{"compound": "a Si vacancy near the interface of Si3N4 on Si(001)", "system": "9.3 Å into the Si from interface 1, at a site bonded to 4 Si, Fermi level at the VBM of Si, against Si", "method": "HSE", "remark": "one site in one model; the defect moves or rebonds away from this site; the carrier is trapped on other atoms nearby; not checked against measurements", "formation energy (charge -2) [eV]": 5.73}
{"compound": "self-trapped holes (a peroxide at charge +2) in amorphous Ga-Zn oxide (Ga:Zn = 1:1)", "system": "on atoms within a few Å of an O site at the top of the valence band, originally bonded to Ga at 1.85 Å, Zn at 1.92 Å, Zn at 2.04 Å, Fermi level at the conduction band minimum, against the perfect film", "method": "HISS", "remark": "a learned potential made the glass; not checked against measurements, and a related check on crystals missed; a single hole may be bound too weakly; one site in one model; a lower form of another sort isn't counted", "formation energy (charge +1) [eV]": 3.60}
{"compound": "Mo(N(CH3)2)3 adsorbed on Mo/Si-terminated tetragonal MoSi2(110)", "method": "rev-vdW-DF2", "remark": "this method missed its lab check", "formation energy (against Mo(s), CH4(g), NH3(g) and H2(g)) [eV]": 3.41}
{"compound": "SiH3SiH2SiH2 adsorbed on the Si-terminated (110) face of Mo3Si after preadsorption of 3.0 CO species per nm²", "system": "simulation cell of 1.35 nm² in the surface plane", "method": "rev-vdW-DF2", "remark": "this method missed its lab check on clean surfaces", "formation energy (against SiH4(g) and H2(g)) [eV]": -1.90}
{"compound": "SiH2I adsorbed on Si-terminated C54-TiSi2(111) precovered with 3.7 N(CH3)2 per nm²", "system": "1.36 nm² cell", "method": "rev-vdW-DF2", "remark": "this method missed its lab check on clean surfaces", "formation energy (against SiH4(g), HI(g) and H2(g)) [eV]": -1.05, "change in adsorption energy from the clean surface (positive if weaker) [eV]": 0.44}
{"compound": "AlF2(ads) on Ni2Al3(10-11) with Al termination", "method": "rev-vdW-DF2", "remark": "this method missed its lab check", "formation energy (against Al(s), HF(g) and H2(g)) [eV]": -3.82}
{"compound": "C_i near the nitrided SiO2/4H-SiC(11-20) interface", "system": "0.1 Å into the amorphous SiO2 from interface 2, bonded to 1 H + 1 N + 1 Si at charge +2, bonded to 1 O + 2 Si at charge -2, Fermi level at the VBM of 4H-SiC, against graphite", "method": "HISS", "remark": "one site in one model; includes a wider rearrangement of the stack; its rebonding leaves an atom further out short of a bond; not checked against measurements", "formation energy (charge -1) [eV]": 7.65}
{"compound": "H_i near the a-ZrO2/a-Al2O3 interface", "system": "4.7 Å inside a-Al2O3 from interface 2, coordinated by 1 O (q = +1) or 2 Al (q = -1), EF = EV of a-ZrO2, H2 molecule reference", "method": "HSE", "remark": "one site in one model; its depth differs with its charge; not checked against measurements", "formation energy (charge +1) [eV]": -3.07}
{"compound": "RhO adsorbed on Rh(100)", "method": "RPBE//rev-vdW-DF2", "remark": "the same calculation in rev-vdW-DF2 missed its lab check", "formation energy (against Rh(s), H2O(g) and H2(g)) [eV]": 1.48}
{"compound": "CHCHCCCHCHC* on Ir(100)", "method": "RPBE//rev-vdW-DF2", "remark": "the same calculation in rev-vdW-DF2 missed its lab check", "formation energy (against CH4(g) and H2(g)) [eV]": 8.30}
{"compound": "O_i near the Al2O3/4H-SiC(0001) interface", "system": "5.0 Å into the 4H-SiC from interface 2, the C face, (000-1), of 4H-SiC against Al2O3, bonded to 1 C + 2 Si at charge +2, bonded to 3 Si at charge -2, Fermi level at the VBM of 4H-SiC, against O2 molecules", "method": "HISS", "remark": "one site in one model; not checked against measurements", "formation energy (charge +2) [eV]": 0.15, "formation energy (charge +1) [eV]": 0.01, "formation energy (charge 0) [eV]": 0.53, "formation energy (charge -2) [eV]": 6.85}
{"compound": "S on O's site near the interface of amorphous HfO2 on monolayer WS2", "system": "0.7 Å into the amorphous HfO2 from interface 1, at a site bonded to 2 Hf, Fermi level at the VBM of monolayer WS2, against orthorhombic S8 and O2 molecules", "method": "HISS", "remark": "one site in one model; not checked against measurements", "formation energy (charge +1) [eV]": 2.39, "formation energy (charge 0) [eV]": 2.76}
{"compound": "O interstitial near the m-HfO2(001)/a-SiO2 interface", "system": "distance 5.5 Å into a-SiO2 from interface 1, bonding: 1 O (charge +2), 2 Si (charge -2), EF = VBM of m-HfO2, referenced to O2 molecules", "method": "HISS", "remark": "one site in one model; the defect moves or rebonds away from this site; not checked against measurements", "formation energy (charge 0) [eV]": 1.13}
{"compound": "a-La2O3/a-SiO2 interface with a nearby oxygen vacancy", "system": "in a-La2O3 5.8 Å from interface 2, at a site bound to 3 La, Fermi energy at the a-La2O3 valence-band edge, against the isolated O2 molecule", "method": "HISS", "remark": "one site in one model; a lower structure may be missing; not checked against measurements", "formation energy (charge +2) [eV]": -3.05}
{"compound": "CH3CH2CH2 adsorbed on Al/Cu-terminated θ-CuAl2(101)", "method": "r²SCAN+rVV10//rev-vdW-DF2", "remark": "the same calculation in rev-vdW-DF2 missed its lab check", "formation energy (against CH4(g) and H2(g)) [eV]": 1.58}
{"compound": "Ga vacancy near the Al2O3/As-terminated In0.5Ga0.5As(001) interface", "system": "2.4 Å into the In0.5Ga0.5As from interface 1, the upper As-terminated (001) face of In0.5Ga0.5As against Al2O3, at a site bonded to 4 As, Fermi level at the VBM of In0.5Ga0.5As, against α-Ga", "method": "r²SCAN", "remark": "one site in one model; includes a wider rearrangement of the stack; not converged with the cell's size; a lower state of another sort isn't counted; not checked against measurements", "formation energy (charge 0) [eV]": 2.54}
{"compound": "SiH3SiH2 adsorbed on Co/Si-terminated CoSi(100) precovered with 2.6 acac per nm²", "system": "1.56 nm² cell, acac: acetylacetonate", "method": "RPBE//rev-vdW-DF2", "remark": "the same calculation in rev-vdW-DF2 missed its lab check on clean surfaces", "formation energy (against SiH4(g) and H2(g)) [eV]": -0.08}
{"compound": "tmm adsorbed on Al-terminated NiAl(100)", "system": "tmm: trimethylenemethane", "method": "rev-vdW-DF2", "remark": "this method missed its lab check", "formation energy (against CH4(g) and H2(g)) [eV]": 1.72}
{"compound": "O interstitial defect near the Al2O3–Al0.25Ga0.75N(0001) interface", "system": "5.9 Å into the Al0.25Ga0.75N from interface 1, the Ga face, (0001), of Al0.25Ga0.75N against Al2O3, bonded to 1 Al + 3 Ga at charge +2, bonded to 1 Al + 2 Ga at charge -2, Fermi level at the VBM of Al0.25Ga0.75N, against O2 molecules", "method": "r²SCAN", "remark": "one site in one model; its depth differs with its charge; not checked against measurements", "formation energy (charge -2) [eV]": 5.98}
{"compound": "an O vacancy near the interface of SiO2 on GaN(1-100)", "system": "1.5 Å into the amorphous SiO2 from interface 1, at a site bonded to 2 Si, Fermi level at the VBM of GaN, against O2 molecules", "method": "HSE", "remark": "one site in one model; not checked against measurements", "formation energy (charge 0) [eV]": 5.08}
{"compound": "Al(CH3)2Cp adsorbed on Al/Cu-terminated η2-CuAl(001) (axes b < c < a)", "method": "r²SCAN+rVV10//rev-vdW-DF2", "remark": "the same calculation in rev-vdW-DF2 missed its lab check", "formation energy (against Al(CH3)2Cp(g)) [eV]": -1.69, "formation energy (against Al(s), CH4(g) and H2(g)) [eV]": 6.20}
{"compound": "near-interface H interstitial in HfO2/Si(001)", "system": "0.1 Å into the amorphous HfO2 from interface 2, the lower (001) face of Si against HfO2, bonded to 1 O at charge +1, bonded to 1 H at charge -1, Fermi level at the VBM of Si, against H2 molecules", "method": "HISS", "remark": "one site in one model; its rebonding leaves an atom further out short of a bond; not checked against measurements", "formation energy (charge 0) [eV]": 0.79}
{"compound": "SiH3SiH2 on O/Ru(10-15) at an O precoverage of 8.9 atoms/nm²", "system": "simulation cell of 1.35 nm² in the surface plane", "method": "rev-vdW-DF2", "remark": "this method missed its lab check on clean surfaces; the layer rearranges into a higher form than its reference, and a lower one may exist; an adsorbate has partly split; an adsorbed state may be short-lived; the search may have missed a lower arrangement of the layer", "formation energy (against SiH4(g) and H2(g)) [eV]": -2.09, "change in adsorption energy from the clean surface (positive if weaker) [eV]": 2.01}
{"compound": "Mo(NH3)I3 on β-Mo2N(001) with both Mo and N atoms in the terminating layer", "method": "rev-vdW-DF2", "remark": "this method missed its lab check; close to its periodic image, so may depend on the cell's size; some starts fell apart, so it may be short-lived", "formation energy (against Mo(s), HI(g), NH3(g) and H2(g)) [eV]": -5.82}
{"compound": "SiHI2 adsorbed on the Si-terminated (111) face of CoSi2 after preadsorption of 3.6 CO species per nm²", "system": "simulation cell of 1.12 nm² in the surface plane", "method": "r²SCAN+rVV10//rev-vdW-DF2", "remark": "the same calculation in rev-vdW-DF2 missed its lab check on clean surfaces", "formation energy (against HI(g), SiH4(g) and H2(g)) [eV]": -2.54}
{"compound": "O-site N near the a-Al2O3/a-InGaZn4O7 interface", "system": "5.2 Å into the amorphous Al2O3 from interface 1, at a site bonded to 3 Al, Fermi level at the VBM of amorphous InGaZn4O7, against N2 molecules and O2 molecules", "method": "HISS", "remark": "one site in one model; not checked against measurements", "formation energy (charge +1) [eV]": 2.47, "formation energy (charge 0) [eV]": 5.11, "formation energy (charge -1) [eV]": 7.74}
{"compound": "F-for-O substitution in amorphous In-Ga oxide with 1 In to every 2 Ga", "system": "mean over sites, Fermi level at the conduction band minimum, against ½F2 and ½O2", "method": "DD-PBE0", "remark": "a learned potential made the glass; not checked against measurements; some sites trap no further electrons", "formation energy (charge +1) [eV]": -0.07}
{"compound": "Hf(CH3O)(CH3) on the Hf/N-terminated (100) surface of HfN", "method": "rev-vdW-DF2", "remark": "this method missed its lab check", "formation energy (against Hf(s), CH4(g), H2O(g) and H2(g)) [eV]": -0.33}
{"compound": "interstitial O in amorphous In-Ga oxide (In:Ga = 2:1)", "system": "at a site where it rests at charge 0 as a peroxide ion, with O bonded to Ga at 1.92 Å, In at 2.18 Å, and O bonded to In at 2.15 Å, In at 2.26 Å, Fermi level at the conduction band minimum, against ½O2", "method": "HISS", "remark": "a learned potential made the glass; not checked against measurements, and a related check on crystals missed; a single hole may be bound too weakly; one site in one model", "formation energy (charge -1) [eV]": 0.11}
{"compound": "W on Si's site near the interface of SiO2 on Si(001) (model 3)", "system": "1.4 Å into the amorphous SiO2 from interface 2, at a site bonded to 4 O, Fermi level at the VBM of Si, against bcc W and Si", "method": "HISS", "remark": "one site in one model; a hybrid's energy for a metal is a doubtful reference; not checked against measurements", "formation energy (charge +1) [eV]": 4.81, "formation energy (charge 0) [eV]": 5.18}
{"compound": "Zr(CH3)Cp2 adsorbed on Al-terminated D023-ZrAl3(110)", "method": "rev-vdW-DF2", "remark": "this method missed its lab check", "formation energy (against Zr(s), CH4(g) and H2(g)) [eV]": 9.05}
{"compound": "H_i near the a-Al2O3/a-InGa3Zn2O8 interface", "system": "d = 5.5 Å from interface 2 into a-InGa3Zn2O8, bonding: 1 O (q = +1), 2 Ga (q = -1), EF = VBM of a-InGa3Zn2O8, reference: molecular H2", "method": "HSE", "remark": "one site in one model; its depth differs with its charge; not checked against measurements", "formation energy (charge +1) [eV]": -3.38, "formation energy (charge -1) [eV]": 3.86}